PBE0 gives Ni2GeO4 (Fd-3m) (spins ferromagnetic) a largest on-site spin moment of 1.704 μB. As measured, Ni2GeO4 (spinel, Fd-3m) has an ordered moment of 2.2 μB (for Ni, neutron diffraction).
PBE gives LuNiGe<sub>2</sub> (Immm, #71) a largest on-site spin moment of 0.000 μB.